{"compound": "RuTi", "space_group": "Pm-3m", "system": "Be impurity, chemical-potential range limited by precipitation of the pure elements or by vacancies forming spontaneously, without other compounds as competing phases", "method": "RPBE on r2SCAN geometries", "remark": "the same calculation in r2SCAN missed its lab check; may not be converged with the cell's size; this route is in doubt", "Q (V_Ti mechanism, equilibrium, Ru-rich, from the most stable site) [eV]": 4.73, "Q (V_Ti mechanism, equilibrium, Ti-rich, from the most stable site) [eV]": 7.18}
{"compound": "TiB2", "space_group": "P6/mmm", "system": "Ge impurity, chemical-potential range limited by precipitation of the pure elements or by vacancies forming spontaneously, without other compounds as competing phases", "method": "optB86b-vdW on r2SCAN geometries", "remark": "the same calculation in r2SCAN missed its lab check; may not be converged with the cell's size; this route is in doubt", "Q (V_Ti mechanism, equilibrium, Ti-rich, from the most stable site) [eV]": 13.73, "Q (V_Ti mechanism, equilibrium, B-rich, from the most stable site) [eV]": 6.06}